DFT results

alpha-cristobalite SiO₂ (101) surface carrying 4.9 × 10¹⁴ single silanols/cm², band of the antisymmetric C-H stretch of CH2 bonded to two C (mixed with the antisymmetric C-H stretch of CH2 bonded to C and Si; one mode per cell) at the reacting site after the step O-H* + Si(nPr)Cl3 → O-Si(nPr)Cl2* + HCl, cell area 1.6 nm²; rev-vdW-DF2 (remark: the product may have lower forms); bond length averaged over the stretching bonds: 1.105 Å
bare Si(100), with buckled dimers (p(2×2)), band of the antisymmetric C-H stretch of CH2 bonded to C and N (the higher in wavenumber of 2 such; one mode per cell) at the reacting site after the step Hf(NEtMe)4 → Hf(NEtMe)3* + NEtMe*, 1.2 nm² cell; rev-vdW-DF2 (remark: the product may have lower forms); bond length averaged over the stretching bonds: 1.106 Å